Simulation summary

In experiments on unstrained WS2 (3R, R3m), the smallest direct gap is 2.06 eV (77 K, A exciton transition energy, exciton binding not added). At the HSE06+D3(BJ) level, 3R-tungsten disulfide (+1.2% axial strain in the [1-100] direction) shows a theoretical direct gap Eg,dir of 2.255 eV.

According to B1WC, Cd4STe3 (Amm2) has a theoretical direct gap Eg,dir of 1.123 eV.

According to GW (G0W0@HSE06), Ba2 Cl2 Mg1 Se2 (I4/mmm, #139) (using the Ba2MgS2Cl2 cell parameters) has a theoretical direct gap Eg,dir of 3.976 eV.

At the evGW@r²SCAN level, ordered PbS0.5Te0.5 (R-3m, #166) shows a theoretical direct gap Eg,dir of 0.948 eV.

According to M06-2X, Al2 Ga2 N3 P1 (Cmm2, #35) has a theoretical direct gap Eg,dir of 3.639 eV.

At the HSE06 level, hafnium germanate (P-421m, #113) shows a theoretical direct gap Eg,dir of 4.403 eV.

At the DD-r²SCANH level, N1 O1 S2 (P-1, #2) (at p = 2 GPa) shows a theoretical direct gap Eg,dir of 3.998 eV.

At the HSE06 level, Mg3CdS4 (P-43m) (-0.75% uniaxial strain along [001]) shows a theoretical direct gap Eg,dir of 3.742 eV.

At the TASK level, Cl4 Cs2 O2 Ru1 (I4/mmm, #139) shows a theoretical direct gap Eg,dir of 1.769 eV.

At the SCAN level, Ca3 S1 Te2 (I4/mmm, #139) shows a theoretical direct gap Eg,dir of 2.196 eV.

In the lab, unstrained ZnSnP2 (chalcopyrite, I-42d) shows a band gap of 1.45 eV. According to SCAN+rVV10, chalcopyrite zinc tin phosphide ((001) biaxial strain, ε = +1%) has a theoretical direct gap Eg,dir of 1.048 eV.

At the HSE06 level, Al4 As2 P1 Sb1 (I-42m, #121) (+3% axial strain along [100] at fixed cross-section) shows a theoretical direct gap Eg,dir of 1.763 eV, a strain energy of 7.227 meV per atom and a uniaxial stress (tension positive) of 3.299 GPa.